Relaxed structures from a DFT study of Si2Cl6 adsorbed on fluorinated rutile SnO2(110), with 4.7 terminal F and 4.7 bridging F per nm²

They can include metastable forms and reference structures, such as a clean host or a free molecule. Learned potentials proposed many of the starting structures, and made any amorphous part.

A slab (Cl6F24O84Si2Sn48), relaxed in r2SCAN+rVV10 with the first 78 atoms held:
164
Lattice="11.7086 0 0 4.0184 10.9974 0 0 0 35" pbc="T T F"
F 2.622 1.834 5.001
F 5.241 3.667 5.001
F 7.865 5.499 5.001
F 10.487 7.33 5.001
F 13.108 9.16 5.001
F 4.019 10.996 5
F 7.162 0.92 5.77
F 9.783 2.751 5.77
F 12.404 4.586 5.769
F 3.317 6.419 5.77
F 5.939 8.251 5.77
F 8.559 10.085 5.769
Sn 11.705 0.003 6.897
Sn 2.618 1.837 6.897
Sn 5.239 3.67 6.898
Sn 7.86 5.502 6.898
Sn 10.481 7.336 6.897
Sn 13.102 9.168 6.897
O 9.626 0.186 7.003
O 4.697 1.655 7.011
O 12.247 2.019 7.004
O 7.318 3.487 7.01
O 3.159 3.853 7.006
O 9.939 5.321 7.011
O 5.781 5.686 7.006
O 12.559 7.154 7.012
O 8.402 7.519 7.005
O 3.473 8.987 7.01
O 11.023 9.352 7.005
O 6.094 10.82 7.011
Sn 5.851 0.004 7.1
Sn 8.472 1.837 7.101
Sn 11.093 3.67 7.098
Sn 13.714 5.503 7.1
Sn 4.627 7.336 7.1
Sn 7.248 9.169 7.099
O 7.161 0.921 8.353
O 9.782 2.755 8.352
O 12.402 4.587 8.352
O 3.316 6.42 8.352
O 5.937 8.254 8.352
O 8.558 10.087 8.352
O 11.704 0.006 8.982
O 2.617 1.838 8.983
O 5.239 3.671 8.984
O 7.86 5.503 8.984
O 10.481 7.336 8.983
O 13.102 9.17 8.983
Sn 1.308 0.92 10.277
Sn 3.929 2.753 10.277
Sn 6.55 4.586 10.278
Sn 9.171 6.419 10.278
Sn 11.792 8.252 10.277
Sn 14.413 10.085 10.277
O 9.217 0.771 10.363
Sn 7.162 0.921 10.416
O 5.106 1.071 10.364
O 11.839 2.604 10.364
Sn 9.783 2.753 10.415
O 7.727 2.903 10.363
O 2.751 4.437 10.364
Sn 12.404 4.586 10.414
O 10.348 4.736 10.364
O 5.373 6.27 10.362
Sn 3.317 6.42 10.415
O 12.969 6.569 10.362
O 7.994 8.103 10.363
Sn 5.938 8.252 10.415
O 3.882 8.402 10.363
O 10.614 9.936 10.362
Sn 8.559 10.085 10.415
O 6.503 10.235 10.362
O 11.706 0.004 11.594
O 2.618 1.837 11.595
O 5.239 3.671 11.595
O 7.86 5.504 11.595
O 10.482 7.336 11.595
O 13.102 9.169 11.594
O 7.159 0.919 12.453
O 9.783 2.753 12.451
O 12.406 4.588 12.452
O 3.318 6.42 12.453
O 5.938 8.253 12.454
O 8.558 10.085 12.453
Sn 11.705 0.005 13.635
Sn 2.617 1.837 13.633
Sn 5.24 3.671 13.633
Sn 7.86 5.503 13.636
Sn 10.481 7.335 13.633
Sn 13.103 9.17 13.632
O 9.649 0.155 13.681
O 4.673 1.688 13.688
O 12.269 1.987 13.682
O 7.296 3.52 13.682
O 3.184 3.82 13.688
O 9.916 5.353 13.682
O 5.805 5.653 13.685
O 12.537 7.188 13.688
O 8.425 7.485 13.685
O 3.45 9.021 13.685
O 11.046 9.318 13.688
O 6.07 10.852 13.685
Sn 5.849 0.003 13.771
Sn 8.472 1.837 13.765
Sn 11.094 3.671 13.764
Sn 13.716 5.505 13.771
Sn 4.628 7.337 13.772
Sn 7.247 9.168 13.772
O 7.164 0.923 15.061
O 9.783 2.754 15.059
O 12.402 4.585 15.061
O 3.318 6.421 15.064
O 5.938 8.253 15.067
O 8.557 10.084 15.064
O 11.701 0.011 15.7
O 2.609 1.839 15.695
O 5.248 3.67 15.695
O 7.865 5.497 15.701
O 10.479 7.327 15.695
O 13.104 9.178 15.695
Sn 3.929 2.754 16.938
Sn 11.792 8.252 16.938
Sn 1.307 0.921 16.958
O 5.079 1.102 17.026
O 2.778 4.406 17.027
Sn 6.551 4.587 16.958
O 5.396 6.237 17.044
Sn 9.171 6.419 16.958
O 12.949 6.605 17.026
O 8.017 8.07 17.044
O 3.859 8.435 17.043
O 10.635 9.9 17.027
Sn 14.413 10.086 16.958
O 6.48 10.268 17.043
O 9.239 0.742 17.054
Sn 7.158 0.918 17.141
O 11.858 2.574 17.054
Sn 9.783 2.754 17.136
O 7.707 2.934 17.053
Sn 12.408 4.589 17.141
O 10.326 4.765 17.053
Sn 3.317 6.42 17.151
Sn 5.938 8.253 17.155
Sn 8.558 10.085 17.151
F 2.625 1.842 18.277
F 5.232 3.665 18.277
F 7.856 5.509 18.282
F 10.489 7.341 18.277
F 13.095 9.164 18.277
F 4.019 10.996 18.281
F 7.108 0.885 19.036
F 9.782 2.755 19.047
F 12.456 4.624 19.035
F 3.315 6.419 19.048
F 8.56 10.087 19.048
F 5.937 8.253 19.052
Cl 9.541 0.189 20.871
Cl 12.272 2.099 20.871
Cl 7.297 3.399 20.884
Cl 10.03 5.308 20.885
Si 10.467 1.773 21.759
Si 9.106 3.719 21.768
Cl 10.821 1.266 23.698
Cl 8.76 4.212 23.712

A slab (Cl6F24O84Si2Sn48), relaxed in r2SCAN+rVV10 with the first 78 atoms held:
164
Lattice="11.7086 0 0 4.0184 10.9974 0 0 0 35" pbc="T T F"
F 2.622 1.834 5.001
F 5.241 3.667 5.001
F 7.865 5.499 5.001
F 10.487 7.33 5.001
F 13.108 9.16 5.001
F 4.019 10.996 5
F 7.162 0.92 5.77
F 9.783 2.751 5.77
F 12.404 4.586 5.769
F 3.317 6.419 5.77
F 5.939 8.251 5.77
F 8.559 10.085 5.769
Sn 11.705 0.003 6.897
Sn 2.618 1.837 6.897
Sn 5.239 3.67 6.898
Sn 7.86 5.502 6.898
Sn 10.481 7.336 6.897
Sn 13.102 9.168 6.897
O 9.626 0.186 7.003
O 4.697 1.655 7.011
O 12.247 2.019 7.004
O 7.318 3.487 7.01
O 3.159 3.853 7.006
O 9.939 5.321 7.011
O 5.781 5.686 7.006
O 12.559 7.154 7.012
O 8.402 7.519 7.005
O 3.473 8.987 7.01
O 11.023 9.352 7.005
O 6.094 10.82 7.011
Sn 5.851 0.004 7.1
Sn 8.472 1.837 7.101
Sn 11.093 3.67 7.098
Sn 13.714 5.503 7.1
Sn 4.627 7.336 7.1
Sn 7.248 9.169 7.099
O 7.161 0.921 8.353
O 9.782 2.755 8.352
O 12.402 4.587 8.352
O 3.316 6.42 8.352
O 5.937 8.254 8.352
O 8.558 10.087 8.352
O 11.704 0.006 8.982
O 2.617 1.838 8.983
O 5.239 3.671 8.984
O 7.86 5.503 8.984
O 10.481 7.336 8.983
O 13.102 9.17 8.983
Sn 1.308 0.92 10.277
Sn 3.929 2.753 10.277
Sn 6.55 4.586 10.278
Sn 9.171 6.419 10.278
Sn 11.792 8.252 10.277
Sn 14.413 10.085 10.277
O 9.217 0.771 10.363
Sn 7.162 0.921 10.416
O 5.106 1.071 10.364
O 11.839 2.604 10.364
Sn 9.783 2.753 10.415
O 7.727 2.903 10.363
O 2.751 4.437 10.364
Sn 12.404 4.586 10.414
O 10.348 4.736 10.364
O 5.373 6.27 10.362
Sn 3.317 6.42 10.415
O 12.969 6.569 10.362
O 7.994 8.103 10.363
Sn 5.938 8.252 10.415
O 3.882 8.402 10.363
O 10.614 9.936 10.362
Sn 8.559 10.085 10.415
O 6.503 10.235 10.362
O 11.706 0.004 11.594
O 2.618 1.837 11.595
O 5.239 3.671 11.595
O 7.86 5.504 11.595
O 10.482 7.336 11.595
O 13.102 9.169 11.594
O 7.162 0.92 12.453
O 9.783 2.754 12.453
O 12.403 4.588 12.452
O 3.317 6.42 12.453
O 5.938 8.252 12.453
O 8.56 10.084 12.453
Sn 11.708 0.006 13.634
Sn 2.618 1.837 13.639
Sn 5.237 3.669 13.635
Sn 7.86 5.503 13.631
Sn 10.482 7.336 13.631
Sn 13.104 9.169 13.63
O 9.651 0.155 13.686
O 4.673 1.687 13.685
O 12.272 1.988 13.686
O 7.293 3.52 13.685
O 3.182 3.819 13.686
O 9.916 5.353 13.683
O 5.803 5.651 13.687
O 12.538 7.187 13.683
O 8.425 7.485 13.684
O 3.451 9.021 13.685
O 11.047 9.319 13.684
O 6.073 10.853 13.685
Sn 5.851 0.004 13.769
Sn 8.472 1.837 13.77
Sn 11.094 3.671 13.769
Sn 13.714 5.503 13.769
Sn 4.627 7.336 13.77
Sn 7.249 9.169 13.769
O 7.159 0.923 15.062
O 9.786 2.753 15.062
O 12.409 4.579 15.065
O 3.317 6.417 15.062
O 5.937 8.256 15.062
O 8.553 10.094 15.065
O 0.008 0.01 15.699
O 2.619 1.836 15.713
O 5.231 3.662 15.7
O 7.858 5.5 15.691
O 10.483 7.335 15.69
O 13.107 9.17 15.691
Sn 6.548 4.584 16.942
Sn 9.171 6.418 16.942
Sn 11.794 8.252 16.941
Sn 14.416 10.087 16.941
O 9.249 0.743 17.03
Sn 1.308 0.92 16.97
Sn 3.929 2.753 16.971
O 7.697 2.93 17.033
O 10.322 4.768 17.02
O 5.388 6.231 17.03
O 12.948 6.604 17.02
O 8.016 8.066 17.018
O 3.867 8.439 17.032
O 10.642 9.902 17.018
Sn 7.167 0.916 17.145
O 5.085 1.099 17.073
O 11.861 2.574 17.071
Sn 9.779 2.757 17.145
O 2.772 4.406 17.07
Sn 12.4 4.592 17.149
Sn 3.315 6.425 17.145
Sn 5.941 8.246 17.144
Sn 8.564 10.078 17.149
O 6.483 10.264 17.073
F 2.619 1.837 18.302
F 5.249 3.677 18.283
F 7.86 5.502 18.27
F 10.482 7.336 18.27
F 13.104 9.169 18.27
F 15.715 10.993 18.283
F 7.232 0.863 19.041
F 9.718 2.807 19.042
F 12.348 4.667 19.045
F 3.29 6.498 19.042
F 5.967 8.169 19.041
F 8.619 10.001 19.045
Cl 11.875 2.107 20.948
Cl 5.082 1.553 20.954
Cl 3.192 4.249 20.974
Cl 6.075 10.409 20.979
Si 1.66 1.154 21.946
Si 3.587 2.509 21.947
Cl 1.071 0.763 23.851
Cl 4.173 2.903 23.852

A slab (Cl6F24O84Si2Sn48), relaxed in r2SCAN+rVV10 with the first 78 atoms held:
164
Lattice="11.7086 0 0 4.0184 10.9974 0 0 0 35" pbc="T T F"
F 2.622 1.834 5.001
F 5.241 3.667 5.001
F 7.865 5.499 5.001
F 10.487 7.33 5.001
F 13.108 9.16 5.001
F 4.019 10.996 5
F 7.162 0.92 5.77
F 9.783 2.751 5.77
F 12.404 4.586 5.769
F 3.317 6.419 5.77
F 5.939 8.251 5.77
F 8.559 10.085 5.769
Sn 11.705 0.003 6.897
Sn 2.618 1.837 6.897
Sn 5.239 3.67 6.898
Sn 7.86 5.502 6.898
Sn 10.481 7.336 6.897
Sn 13.102 9.168 6.897
O 9.626 0.186 7.003
O 4.697 1.655 7.011
O 12.247 2.019 7.004
O 7.318 3.487 7.01
O 3.159 3.853 7.006
O 9.939 5.321 7.011
O 5.781 5.686 7.006
O 12.559 7.154 7.012
O 8.402 7.519 7.005
O 3.473 8.987 7.01
O 11.023 9.352 7.005
O 6.094 10.82 7.011
Sn 5.851 0.004 7.1
Sn 8.472 1.837 7.101
Sn 11.093 3.67 7.098
Sn 13.714 5.503 7.1
Sn 4.627 7.336 7.1
Sn 7.248 9.169 7.099
O 7.161 0.921 8.353
O 9.782 2.755 8.352
O 12.402 4.587 8.352
O 3.316 6.42 8.352
O 5.937 8.254 8.352
O 8.558 10.087 8.352
O 11.704 0.006 8.982
O 2.617 1.838 8.983
O 5.239 3.671 8.984
O 7.86 5.503 8.984
O 10.481 7.336 8.983
O 13.102 9.17 8.983
Sn 1.308 0.92 10.277
Sn 3.929 2.753 10.277
Sn 6.55 4.586 10.278
Sn 9.171 6.419 10.278
Sn 11.792 8.252 10.277
Sn 14.413 10.085 10.277
O 9.217 0.771 10.363
Sn 7.162 0.921 10.416
O 5.106 1.071 10.364
O 11.839 2.604 10.364
Sn 9.783 2.753 10.415
O 7.727 2.903 10.363
O 2.751 4.437 10.364
Sn 12.404 4.586 10.414
O 10.348 4.736 10.364
O 5.373 6.27 10.362
Sn 3.317 6.42 10.415
O 12.969 6.569 10.362
O 7.994 8.103 10.363
Sn 5.938 8.252 10.415
O 3.882 8.402 10.363
O 10.614 9.936 10.362
Sn 8.559 10.085 10.415
O 6.503 10.235 10.362
O 11.706 0.004 11.594
O 2.618 1.837 11.595
O 5.239 3.671 11.595
O 7.86 5.504 11.595
O 10.482 7.336 11.595
O 13.102 9.169 11.594
O 7.162 0.921 12.453
O 9.783 2.753 12.453
O 12.405 4.585 12.452
O 3.317 6.42 12.452
O 5.938 8.253 12.453
O 8.558 10.087 12.453
Sn 11.705 0.004 13.63
Sn 2.618 1.837 13.631
Sn 5.24 3.671 13.631
Sn 7.862 5.505 13.635
Sn 10.482 7.336 13.64
Sn 13.1 9.168 13.634
O 9.648 0.153 13.685
O 4.674 1.688 13.684
O 12.27 1.987 13.683
O 7.296 3.522 13.686
O 3.183 3.82 13.683
O 9.918 5.355 13.685
O 5.806 5.654 13.686
O 12.536 7.186 13.685
O 8.427 7.487 13.686
O 3.448 9.019 13.685
O 11.045 9.318 13.685
O 6.071 10.852 13.683
Sn 5.85 0.005 13.769
Sn 8.472 1.838 13.77
Sn 11.094 3.67 13.768
Sn 13.714 5.502 13.768
Sn 4.627 7.336 13.769
Sn 7.249 9.17 13.769
O 7.162 0.918 15.062
O 9.782 2.758 15.062
O 12.398 4.595 15.065
O 3.314 6.421 15.061
O 5.941 8.251 15.061
O 8.565 10.077 15.065
O 11.703 0.002 15.69
O 2.618 1.837 15.69
O 5.242 3.673 15.691
O 7.871 5.51 15.7
O 10.481 7.336 15.713
O 13.092 9.162 15.699
Sn 1.306 0.92 16.941
Sn 3.93 2.755 16.941
Sn 6.553 4.589 16.942
Sn 14.411 10.084 16.941
O 9.233 0.734 17.031
O 5.084 1.107 17.018
O 11.861 2.568 17.018
O 7.712 2.942 17.031
O 2.778 4.404 17.018
O 5.404 6.243 17.031
Sn 9.171 6.42 16.972
Sn 11.792 8.252 16.971
O 3.851 8.429 17.03
O 6.477 10.268 17.018
Sn 7.159 0.927 17.145
Sn 9.785 2.748 17.144
Sn 12.408 4.58 17.149
O 10.328 4.767 17.073
Sn 3.322 6.415 17.144
O 12.948 6.599 17.073
O 8.015 8.074 17.073
Sn 5.933 8.257 17.144
O 10.635 9.906 17.073
Sn 8.555 10.092 17.149
F 11.704 0.004 18.269
F 2.618 1.838 18.269
F 5.24 3.671 18.27
F 7.851 5.495 18.283
F 10.481 7.337 18.303
F 13.112 9.178 18.283
F 7.133 1.004 19.042
F 9.812 2.672 19.041
F 12.462 4.502 19.044
F 3.386 6.363 19.041
F 5.868 8.31 19.041
F 8.501 10.171 19.045
Cl 12.93 7.063 20.919
Cl 8.029 7.617 20.934
Cl 9.911 4.917 20.977
Cl 11.048 9.762 20.985
Si 9.517 6.663 21.939
Si 11.448 8.011 21.937
Cl 8.921 6.281 23.844
Cl 12.054 8.385 23.84

A slab (Cl6F24O84Si2Sn48), relaxed in r2SCAN+rVV10 with the first 78 atoms held:
164
Lattice="11.7086 0 0 4.0184 10.9974 0 0 0 35" pbc="T T F"
F 2.622 1.834 5.001
F 5.241 3.667 5.001
F 7.865 5.499 5.001
F 10.487 7.33 5.001
F 13.108 9.16 5.001
F 4.019 10.996 5
F 7.162 0.92 5.77
F 9.783 2.751 5.77
F 12.404 4.586 5.769
F 3.317 6.419 5.77
F 5.939 8.251 5.77
F 8.559 10.085 5.769
Sn 11.705 0.003 6.897
Sn 2.618 1.837 6.897
Sn 5.239 3.67 6.898
Sn 7.86 5.502 6.898
Sn 10.481 7.336 6.897
Sn 13.102 9.168 6.897
O 9.626 0.186 7.003
O 4.697 1.655 7.011
O 12.247 2.019 7.004
O 7.318 3.487 7.01
O 3.159 3.853 7.006
O 9.939 5.321 7.011
O 5.781 5.686 7.006
O 12.559 7.154 7.012
O 8.402 7.519 7.005
O 3.473 8.987 7.01
O 11.023 9.352 7.005
O 6.094 10.82 7.011
Sn 5.851 0.004 7.1
Sn 8.472 1.837 7.101
Sn 11.093 3.67 7.098
Sn 13.714 5.503 7.1
Sn 4.627 7.336 7.1
Sn 7.248 9.169 7.099
O 7.161 0.921 8.353
O 9.782 2.755 8.352
O 12.402 4.587 8.352
O 3.316 6.42 8.352
O 5.937 8.254 8.352
O 8.558 10.087 8.352
O 11.704 0.006 8.982
O 2.617 1.838 8.983
O 5.239 3.671 8.984
O 7.86 5.503 8.984
O 10.481 7.336 8.983
O 13.102 9.17 8.983
Sn 1.308 0.92 10.277
Sn 3.929 2.753 10.277
Sn 6.55 4.586 10.278
Sn 9.171 6.419 10.278
Sn 11.792 8.252 10.277
Sn 14.413 10.085 10.277
O 9.217 0.771 10.363
Sn 7.162 0.921 10.416
O 5.106 1.071 10.364
O 11.839 2.604 10.364
Sn 9.783 2.753 10.415
O 7.727 2.903 10.363
O 2.751 4.437 10.364
Sn 12.404 4.586 10.414
O 10.348 4.736 10.364
O 5.373 6.27 10.362
Sn 3.317 6.42 10.415
O 12.969 6.569 10.362
O 7.994 8.103 10.363
Sn 5.938 8.252 10.415
O 3.882 8.402 10.363
O 10.614 9.936 10.362
Sn 8.559 10.085 10.415
O 6.503 10.235 10.362
O 11.706 0.004 11.594
O 2.618 1.837 11.595
O 5.239 3.671 11.595
O 7.86 5.504 11.595
O 10.482 7.336 11.595
O 13.102 9.169 11.594
O 3.3 6.408 12.445
O 5.955 8.264 12.446
O 7.164 0.92 12.473
O 9.784 2.753 12.473
O 12.387 4.574 12.467
O 8.576 10.095 12.466
Sn 11.706 0.004 13.632
Sn 2.619 1.838 13.636
Sn 5.24 3.67 13.636
Sn 7.86 5.502 13.635
Sn 10.482 7.335 13.635
Sn 13.103 9.168 13.632
O 9.653 0.149 13.741
O 4.675 1.69 13.74
O 12.272 1.984 13.743
O 7.292 3.524 13.74
O 3.181 3.822 13.723
O 9.913 5.354 13.741
Sn 13.696 5.49 13.749
O 5.8 5.658 13.703
O 12.539 7.183 13.72
Sn 4.628 7.336 13.687
O 8.424 7.488 13.725
O 3.455 9.014 13.7
O 11.05 9.317 13.742
O 6.075 10.85 13.721
Sn 5.858 0.008 13.796
Sn 8.474 1.838 13.785
Sn 11.088 3.666 13.801
Sn 7.267 9.182 13.75
O 3.335 6.432 15.039
O 5.919 8.239 15.04
O 7.161 0.925 15.108
O 9.78 2.754 15.11
O 12.422 4.599 15.12
O 8.544 10.078 15.114
O 2.622 1.838 15.737
O 5.21 3.723 15.743
O 7.816 5.544 15.74
O 10.484 7.33 15.733
O 13.147 9.118 15.734
O 4.049 10.944 15.735
Sn 1.303 0.927 16.978
Sn 3.934 2.744 16.988
Sn 6.559 4.57 16.999
Sn 3.313 6.415 17.036
Sn 9.176 6.407 16.978
Sn 5.945 8.254 17.038
Sn 11.788 8.258 16.976
Sn 14.405 10.1 16.982
O 9.244 0.742 17.085
O 5.087 1.094 17.133
O 11.865 2.577 17.113
O 7.707 2.929 17.11
O 10.329 4.764 17.11
O 10.633 9.902 17.101
Sn 7.169 0.918 17.184
Sn 9.783 2.751 17.191
O 2.799 4.438 17.206
Sn 12.397 4.583 17.205
O 12.99 6.615 17.196
O 7.982 8.055 17.178
Sn 8.569 10.087 17.195
O 6.461 10.236 17.184
O 5.375 6.259 17.282
O 3.877 8.413 17.281
F 11.705 0.008 18.342
F 2.617 1.825 18.334
F 5.243 3.649 18.343
F 7.867 5.502 18.348
F 10.481 7.335 18.329
F 13.091 9.179 18.336
F 7.212 0.87 19.093
F 9.793 2.745 19.101
F 12.428 4.643 19.121
F 8.505 9.999 19.116
F 3.515 6.77 19.579
Cl 6.029 8.244 19.998
Si 4.181 7.712 20.681
Cl 3.08 3.942 20.918
Cl 14.739 9.293 21.009
Cl 4.995 1.3 21.191
Cl 6.374 4.314 21.181
Si 4.769 3.21 21.769
F 4.369 6.864 21.973
Cl 4.611 3.339 23.782
